crystal; case; theory; remark; result
α-cristobalite SiO2(101) with a single-silanol density of 4.9 nm⁻²; "reaction O-SiHMe2* + NH3 → O-SiMe2(NH2)* + H2 (co-reactant's ligand exchange; following O-H* + SiH2Me2 → O-SiHMe2* + H2; the grafted Si is bonded to one O of the surface), calculated in a cell of 1.63 square nanometers"; HSE06-D3(BJ)//r2SCAN+rVV10; -; "calculated gap of the thin slab with its surface states (before the step) 7.05 eV; highest occupied level of the slab (before the step, relative to vacuum) -8.27 eV; lowest unoccupied level of the slab (before the step, relative to vacuum) -1.22 eV; calculated gap of the thin slab with its surface states (at the transition state) 5.21 eV; calculated gap of the thin slab with its surface states (after the step, with any gaseous product gone) 6.60 eV; highest occupied level of the slab (after the step, with any gaseous product gone, relative to vacuum) -7.61 eV"
clean Si(100) p(2×2) with buckled dimers; reaction TaCl5 → TaCl4* + Cl* (dissociative adsorption), calculated in a cell of 1.18 square nanometers; HSE06-D3(BJ)//r2SCAN+rVV10; "its electronic state is in doubt; its k-points omit Γ, so the gap may be too wide"; calculated gap of the thin slab with its surface states (with the products adsorbed) 0.53 eV